Simulation summary

According to transition-state theory on optB88-vdW//r2SCAN+rVV10, the reaction O-H* + Hf(NMe2)4 → O-Hf(NMe2)3* + HNMe2 (Hf(NMe2)4 = tetrakis(dimethylamido)hafnium) at a full inhibitor layer of benzotriazole (bound by benzotriazole + OH* → C6H4N3* + H2O; 4.2 per nm²) on amorphous HfO2 with 6.7 OH/nm² (1.19 nm² periodic slab, gas held at 10 Pa) (remark: not checked against measurements; a higher saddle may lie on the way; a surface atom is drawn up, over an unknown barrier; an unconfirmed saddle; one patch of a glass that a learned potential made; with estimated vibrations) has a log10 of the site-normalized net reaction rate in s⁻¹ at 150 °C, with competing channels neglected of -31.5, a log10 of the site-normalized net reaction rate in s⁻¹ at 250 °C, with competing channels neglected of -26.5 and a log10 of the site-normalized net reaction rate in s⁻¹ at 350 °C, with competing channels neglected of -23.1.